Calculated properties

[harmonic transition-state theory on rev-vdW-DF2] the reaction Rh(CH2CHCH2)(CO)* → Rh(CO)* + CH2CHCH2* on Rh(100) (remark: this method missed its lab check on barriers): log10 of the forward rate coefficient in s⁻¹ at 200 °C = 10.7, log10 of the forward rate coefficient in s⁻¹ at 300 °C = 11.1, log10 of the forward rate coefficient in s⁻¹ at 400 °C = 11.3, lg(k_rev/s⁻¹) at 300 °C, site-normalised, unit coverages = 11.3
[r2SCAN] RuAl (space group No. 221), Hf diffusion via vacancies, substitutional on the Al site, paired with V_Al (remark: a structure wasn't relaxed in its final electronic state): Bader atomic charge of hafnium in the transition-state configuration = 1.58 e, magnetic moment of Hf at the transition state = 0.01 μB, transition-state relaxation volume = 6.8 Å³, minimum Hf-Ru distance at the transition state = 2.46 Å
[CCSD(T) with measured sublimation enthalpies and rev-vdW-DF2's formation energy of the solid] the reaction 5 TiCpCl3(g) + 27/2 Si2Cl6(g) + 5/2 H2(g) → Ti5Si3(s) + 24 SiCl4(g) + 5 CpH(g): reaction enthalpy at 298 K = 2.71 eV
[r²SCAN ΔSCF on r²SCAN+rVV10 geometries] α-cristobalite SiO2(101) with 4.9 Q³ silanols/nm², C atom (in a molecule with no bond to the surface; bonded to 3 H and C; one of 2 alike) of intact adsorbed iPrOH, 0.61 nm⁻² coverage (remark: not checked against measurements): core-level C 1s binding-energy shift relative to C bonded to 3 H and C in gaseous iPrOH, a mean over 2 such atoms = 0.07 eV, initial-state part of the C 1s shift (relative to C bonded to 3 H and C in gaseous iPrOH, a mean over 2 such atoms) = 0.71 eV, final-state (screening) part of the C 1s shift (relative to C bonded to 3 H and C in gaseous iPrOH, a mean over 2 such atoms) = -0.64 eV
[BEEF-vdW on rev-vdW-DF2 geometries] bare Ni(111), ordered monolayer of the phosphonic acid C12H27O3P (R-PO(OH)2 → RPO3* + H2, R = dodecyl), 4.81 molecules per nm², 1 per cell (remark: not checked against measurements; uncertain by about 0.2 μB): change in spin moment of the ferromagnetic slab upon adsorption = 0.7 μB per molecule
[r²SCAN+rVV10] 4H-SiC(11-20), clean before adsorbing 18.6 F nm⁻², 1.07 nm² surface cell (remark: a rebuilt layer, which a real surface needn't reach; this method missed its lab check on level shifts): valence band maximum of the slab's upper half relative to vacuum = -7.06 eV, conduction band minimum of the slab's upper half relative to vacuum = -5.30 eV
[r2SCAN] a-Ga-Zn-O (cation ratio Ga:Zn = 2:1), Ga atom (bonded to 4 O; 3.41 Å from the defect) at an O vacancy holding two H (charge +2; as one H on metal and a hydroxyl; the missing O was bonded to 2 Ga and 1 Zn; nearest metals Zn at 1.7 Å, Ga at 1.8 Å, Ga at 3.1 Å, Ga at 3.3 Å and Ga at 3.3 Å) (remark: such values missed their lab check; a learned potential made the glass; includes a lasting rearrangement of the glass): C_Q(⁷¹Ga) = 16.5 MHz, EFG tensor asymmetry = 0.87
[PBEsol on HSE06 geometries] c-In2O3, Ir_In center, charge +2, spin 1, on the In site with 6 O at a mean 2.18 Å, about Ci symmetry: total spin population on the In atoms = 0.07 electrons, total spin population on the Ir atoms = 1.04 electrons, total spin population on the O atoms = 0.90 electrons
[r2SCAN] amorphous HfO2 with 6.7 OH per nm², then modified (OH replaced by Br: 1.7 per nm²), recoil ejection of HfBr from the surface, kick along the outward normal to the group HfBr as a whole, which has 5 Hf-O bonds to the surface and whose Hf lies 2.58 Å below the highest atom, 1.19 nm² cell at 0 K (remark: not checked against measurements; a learned potential made the glass): energy to remove a neutral HfBr fragment to infinity without any relaxation = 20.12 eV
[PBEsol (partly with r²SCAN force constants) + T-matrix and Boltzmann transport] B4 ZnO, N_O center, defect charge +1, spin moment 2 μ_B, concentration 1·10²⁰ cm⁻³, neglecting scattering by free electrons and holes (remark: the same calculation in r2SCAN missed its lab check on dopants that give free carriers; the defect's scattering is probably a little low; leaves out scattering by the defect's spin or reorientation; from a small supercell, whose images affect the defect strongly; the longest shear waves are probably too slow; sensitive to a small gap between the defect's levels): average phonon-defect relaxation rate 1/τ at 0.5 THz, force-constant change only = 0.11 ns⁻¹, average phonon-defect relaxation rate 1/τ at 1 THz, force-constant change only = 1.4 ns⁻¹
[optB86b-vdW on r²SCAN geometries] TiB2 (space group P6/mmm), K on Ti's site (remark: not checked against measurements; may not be converged with the cell's size): heat of solution of potassium (references: bulk K and bulk Ti) = 9.13 eV
[HISS] rutile GeO2 (space group No. 136), Tc_Ge center, M_tot = 3 μ_B at q = 0, M_tot = 2 μ_B at q = -1 (remark: this method missed its lab check): E(0/1-) - E_VBM = 4.09 eV, E_CBM - E(0/1-) = 0.95 eV
[PBEsol] wurtzite AlN co-doped with Mg (8.33% of cation sites) and Si (8.33% of cation sites), (0001) film, -2% biaxial strain, Al40Mg4Si4N48 SQS cell, homogeneous polarization switching via the h-BN-like structure (remark: the same calculation in r2SCAN+rVV10 missed its lab check; real films switch at far lower fields): intrinsic coercive field from the maximum slope of the switching path, forward = 43.4 MV/cm, backward-switching intrinsic E_c, from the steepest gradient of the energy–polarization path = 43.3 MV/cm
[DD-PBE0 on r²SCAN geometries] additional nickel atom in the amorphous Al2SiO5 matrix, q = +1, midgap Fermi level, mean over the most stable site in each supercell (remark: not checked against measurements; a learned potential made the glass): E_sol vs. isolated Ni atom = -2.93 eV
[r2SCAN] molecule of N2 occupying an interstice in an amorphous oxide of In and Ga in the atomic ratio 3:1 (remark: a learned potential made the glass; not checked against measurements; a lower hop is often missed; one hop doesn't show how mobile it is): standard deviation across sites next to voids of the minimum single-jump diffusion barrier of N2 (q = 0) = 1.03 eV
[r²SCAN molecular dynamics] surface obtained by adding 1.7 HBr units per nm² to clean Si(100) with p(2×2) dimer buckling, recoil ejection of SiBr from the surface, single trajectory, recoil energy 18.89 eV, whole SiBr group kicked along the outward surface normal, 3 Si–Si bonds to the surface, group's Si atom 2.08 Å below the topmost atom, 1.18 nm² cell, 0 K: SiBr kinetic energy perpendicular to the surface at 9.06 fs = 17.93 eV, SiBr kinetic energy perpendicular to the surface at 18.48 fs = 15.82 eV, SiBr kinetic energy perpendicular to the surface at 28.14 fs = 13.68 eV, SiBr kinetic energy perpendicular to the surface at 38.13 fs = 12.37 eV, SiBr kinetic energy perpendicular to the surface at 50.23 fs = 11.37 eV, SiBr kinetic energy perpendicular to the surface at 61.07 fs = 10.50 eV
[r2SCAN] a-In-Zn-O (cation ratio In:Zn = 1:3), O atom (bonded to 1 In and 3 Zn; 2.81 Å from the defect) at interstitial H (charge -1; as H on metal; nearest metals Zn at 1.6 Å, Zn at 1.9 Å, In at 2.2 Å, Zn at 3.0 Å and Zn at 3.1 Å) (remark: such values missed their lab check; a learned potential made the glass; usually not the lowest form at this charge; the sign means little, as η is near 1): ¹⁷O quadrupole coupling C_Q (eQV_zz/h) = 1.95 MHz, EFG tensor asymmetry = 0.98
[ωB97X-D3(BJ)] complex of Mo(C2H5)Cl4 with Al(C2H5)2Cl formed when MoCl5 and Al(C2H5)3 exchange ligands in the gas phase, doublet spin state: integrated spin density on the atoms of reactant 1 = 1.05
[LAK on r²SCAN geometries] a-In-Ga-O (cation ratio In:Ga = 2:1), Ga atom (bonded to 4 O; 3.45 Å from the defect) at an O vacancy holding one H (charge +1; as H on metal; the missing O was bonded to 2 In and 2 Ga; nearest metals Ga at 1.8 Å, Ga at 2.6 Å, In at 2.7 Å, Ga at 3.5 Å and Ga at 3.5 Å) (remark: such values missed their lab check; a learned potential made the glass; includes a lasting rearrangement of the glass): C_Q(⁷¹Ga) = 14.7 MHz
[r²SCAN on r²SCAN+rVV10 geometries] clean m-ZrO2(-111), C atom (bonded to 3 F and C) of intact adsorbed CF3COOH, 0.75 nm⁻² coverage (remark: at best metastable, as a reacted form is lower; a bond of the surface opens): ground-state Bader charge of C = 1.89 e, final-state Bader charge of C, including the core-hole charge = 0.94 e, screening electrons gained by the adsorbate with the core hole (Bader count, which overstates charge transfer) = 0.23
[r²SCAN+rVV10] pristine GaN(10-10), band of the torsion of CH3 bonded to N (one mode per cell) at the reacting site after the step Hf(NMe2)4 → Hf(NMe2)3* + NMe2*, cell area 1.0 nm² (remark: not checked against measurements; the product may have lower forms): infrared intensity per cell for polarization perpendicular to the surface = 0.0 km/mol
[LAK on r²SCAN geometries] amorphous In-Ga-Zn oxide (In:Ga:Zn = 1:3:6), O atom (bonded to 2 Ga and 1 Zn; to 2 Ga and 2 Zn without the defect; 2.92 Å from the defect) at an O vacancy with one H 3.7 Å away (charge -1; as H on metal; the missing O was bonded to 1 Ga and 3 Zn; the metals nearest to the vacant site are Ga at 1.3 Å, Ga at 1.7 Å, Zn at 2.3 Å, Zn at 3.3 Å and Zn at 3.4 Å) (remark: such values missed their lab check; a learned potential made the glass; metals trap two of the electrons, and in HSE06 such forms are almost never as stable as charge +1): ¹⁷O quadrupole coupling C_Q (eQV_zz/h) = 4.77 MHz
[r²SCAN+rVV10] a free-standing (101) film of 6 cation layers cut from tetragonal (P42/nmc) ZrO2, indexed on a 3.6 × 3.6 × 5.2 Å cell, bare, doped with 2 Sc for Zr and 1 O vacancy per 45 Å² cell, dopants in the second cation layer (remark: this method missed its lab check; the doped film is only metastable; the doped film is only metastable with the dopants in the middle; includes a rearrangement of a face with the dopants in the middle): segregation energy from the film center, negative if favorable = -0.475 eV per Sc
[r²SCAN+rVV10//rev-vdW-DF2] the reaction Sc(acac)3* → Sc(CH3C(O)CHC(CH2)O)(acac)2* + H* on Al/Sc-terminated Al3Sc(111) precovered with 2.5 CH3CH(CH2)CH3 per nm², 2.03 nm² cell, acac: acetylacetonate (remark: the same calculation in rev-vdW-DF2 missed its lab check on clean surfaces' barriers): E_TS − E_IS, with the adsorbed reactant as initial state = 1.15 eV, apparent activation energy relative to the gas-phase reactant = -1.41 eV
[HSE06] Si adatom on freestanding monolayer 1T-PtSe2 (remark: the same atoms are lower as another defect; such sites, shapes and spins missed their lab check): Bader charge on Si (q = +1) = 2.00 e, total spin magnetisation (q = 0) = 0.0 μB, d_NN(Si–Se), q = 0 = 2.19 Å, Bader charge on Si (q = 0) = 2.09 e, total spin magnetisation (q = -1) = 1 μB, d_NN(Si–Se), q = -1 = 2.19 Å
[r2SCAN] amorphous InGaZnO4, In atom (bonded to 4 O and 1 H; to 5 O without the defect; 1.67 Å from the defect) at an O vacancy holding one H (charge -1; as H on metal; the missing O was bonded to 3 In and 1 Zn; nearest metals In at 1.7 Å, Zn at 1.7 Å, In at 2.1 Å, In at 2.5 Å and Ga at 3.6 Å) (remark: not checked against measurements; a learned potential made the glass; it may ionize in a larger cell; metals trap two of the electrons, and in HSE06 such forms are almost never as stable as charge +1; without the cell's charged background, about 0.2 eV higher per unit of positive charge; with the core hole its sign may differ): initial-state indium 1s core-electron binding energy minus its mean value in the film without defects = 0.71 eV, initial-state indium 1s core-electron binding energy minus that of the same atom without the defect = 0.45 eV
[RPBE//rev-vdW-DF2] Ru(hfac)2(CO)2 adsorbed on Ru(0001) precovered with 3.8 CO per nm², 1.59 nm² cell, hfac: hexafluoroacetylacetonate (remark: the same calculation in rev-vdW-DF2 missed its lab check on clean surfaces): adsorption energy, with more negative values meaning stronger binding = 1.57 eV, ΔΔE_ads vs. clean surface (positive = weaker binding) = 0.54 eV
[r²SCAN ΔSCF on HSE06 geometries] a-HfO2 on a-SiO2, O atom (bonded to 3 Hf at 2.00 to 2.29 Å; 2.4 Å from the defect's centre; 1.7 Å into the amorphous HfO2 from the interface) at interstitial H (charge -1; 0.4 Å into the amorphous SiO2 from the interface) in a stack (remark: atoms' shifts narrowly missed their lab check; one small model of the interface; includes a wider rearrangement of the stack; not converged with the cell's size): E_B − ⟨E_B⟩ for O 1s (average taken inside the amorphous HfO2 without the defect) = -0.78 eV
[RPBE] Al on the Ta site at the (10-12) twin boundary in WC-type TaN, one impurity atom per 0.69 nm² (remark: not checked against measurements): effect of solute on work of separation, per solute atom, Rice-Wang (positive = cohesion-enhancing, negative = embrittling), ground-state solute site on either fracture surface = -1.70 eV
[HSE06-D3(BJ)//r²SCAN+rVV10 with a ωB97M-V cluster correction] (2×1)-reconstructed Si0.5Ge0.5(100) surface with each dimer atom terminated by one chlorine atom, etch step (*Si)SiCl3 → *SiCl + SiCl2(g) (SiCl2 leaving; once the site has reacted with 2 Cl2), at the Si initially bonded to Cl at 2.05, 2.05 and 2.06 Å and to Si at 2.46 Å, breaking its 2.06 Å and 2.46 Å bonds, 1.22 nm² cell (remark: r2SCAN+rVV10 missed its lab check on desorption; includes the strain of a crowded layer; may include the relief of strain in an etched pit; one random arrangement of the alloy): ΔE for the reaction giving separated products = 0.90 eV, desorption energy E_des of the volatile product = 0.35 eV
[HSE06] arsenic vacancy with F added, close to the interface between Al2O3 and In-terminated InAs(001), interface 1 (cation-terminated upper (001) face of InAs under Al2O3), 2.0 Å into InAs (remark: one site in one model; includes a wider rearrangement of the stack; the defect moves or rebonds away from this site; not checked against measurements): energy gain on capture of a free F atom (positive if bound) without change of the charge state 0 = 4.22 eV
[r2SCAN] Si3Ge (P-4m2) with V on 2.08% of the Si sites (7.5×10²⁰ cm⁻³), ordered alloy, periodic array of neutral dopants, site beside 2 Si and 2 Ge, at the undoped r2SCAN lattice, site symmetry mm2, no spin-orbit coupling (remark: not checked against measurements; another form is close in energy, and other methods may prefer it): energy shift on doping of the lowest component of the split valence band maximum in the majority-spin channel = -0.238 eV, weight of the valence band maximum (VBM) state in its lowest split level, majority spin = 78 %, majority-spin VB edge shift (doped − undoped), second-lowest split level = 1.018 eV, majority-spin spectral weight carried by the second-lowest level arising from the splitting of the valence band maximum (VBM) = 9 %, doping-induced shift of the third-lowest split valence-band-edge level (majority spin) = 1.160 eV, majority-spin spectral weight of the third-lowest split valence-band-edge level = 8 %